r²SCAN run on Ag3NO3Se (R3c), Bi substituting for Se, 1 in 4 finished: unit cell dimension a = 8.504 angstrom, cell parameter along the c axis = 11.60 angstrom, mean distance between the dopant and its 4 nearest neighbours = 2.055 angstrom, relative variation of the volume per atom = 1.391 %
r²SCAN run on BiPdCa, film with its surfaces parallel to the (110) planes, thickness of about 7 Å, with substitution of the outermost Ca by La finished: theoretical energy band gap = 0.00 eV
HSE06 run on Ga5Mg(1 1 0) (C2/m, monoclinic), thickness t = 7.3 Å finished: electronic DOS in a window of about ±0.2 eV centered on the Fermi energy = 0.230 states/eV per atom
r²SCAN run on V4GaGeC2 (P-6m2), (11-20) surface, 5.9 Å film finished: ⟨dNN⟩ = 2.114 angstrom, slab thickness between the outermost nuclei = 4.917 angstrom, minimum interatomic distance = 1.912 angstrom
LDA run on GaIn2As3 (P2_1, monoclinic), neutral arsenic self-interstitial, 24-atom host supercell (remark: doubtful) finished: total magnetic moment per cell = 0.000 Bohr magnetons, maximum local spin moment = 0.000 Bohr magnetons
SevenNet-0 (machine-learned potential) run on Zn9PdRh2 (P4/mmm, tetragonal), neutral palladium vacancy, 48-atom supercell, referenced to the pure elements finished: formation energy = 1.49 eV
MS-B86bl run on GaTa2C MAX phase, substitutional oxygen impurity at the carbon site, 1 in every 8 substituted finished: electronic DOS in a window of about ±0.4 eV centered on the Fermi energy = 0.373 states/eV per atom
r²SCAN run on cubic antiperovskite Ca3GeO (Pm-3m), Si substituting for O, 1 in 8 (remark: doubtful: the moment doesn't fit the electron count, so bands are partly filled on this k-mesh) finished: total magnetic moment per cell = 1.25 Bohr magnetons, maximum local spin moment = 0.312 Bohr magnetons
r²SCAN+rVV10 run on ScTeSe(0 1 0) (Cmcm, orthorhombic), thickness t = 14.5 Å finished: surface energy per unit area = 0.69 J m⁻²
HSEsol+SOC run on Sc2PBi(11-20) (P6_3/mmc, hexagonal), thickness t = 3.8 Å (remark: doubtful: this k-mesh is coarse for a metal) finished: E_vac − E_VBM = 5.65 eV
PBEsol run on CuSrAs (I4_1md, tetragonal) finished: electronic DOS in a window of about ±0.4 eV centered on the Fermi energy = 0.254 states/eV per atom
r²SCAN run on CaSnO3 (R-3), Sc substituting for Sn, 12.5% Sc finished: unit cell dimension a = 5.509 angstrom, cell parameter along the c axis = 15.28 angstrom, mean distance between the dopant and its 6 nearest neighbours = 2.130 angstrom, relative variation of the volume per atom = 0.104 %
AM05 run on W2V2CN3 (Fmm2, orthorhombic), substitutional phosphorus impurity at the nitrogen site (next to 4 V and 2 W), 1 in every 9 substituted finished: electronic DOS in a window of about ±0.4 eV centered on the Fermi energy = 0.291 states/eV per atom
PBEsol+DMFT run on D019 WCo3 (P63/mmc), Zn substituting for Co, 1 in 18 finished: maximum dynamically screened moment of a d shell in the paramagnetic state = 0.232 Bohr magnetons, maximum instantaneous local moment of a d shell = 1.459 Bohr magnetons
PBEsol run on RuIrCo3, (010) film, about 7 Å thick (on the ordered crystal's own axes), with Ni for the outermost Co finished: ⟨dNN⟩ = 2.467 angstrom, vertical height h between the lowest and highest atoms = 5.282 angstrom, distance from a substituent to the closest unsubstituted atom of the slab = 2.446 angstrom
SevenNet-0 (machine-learned potential) run on AlPS3Se (P1, triclinic), substitutional bromine impurity at the sulfur site (site 2 of 3), 1 in every 18 substituted finished: substitutional energy = -0.23 eV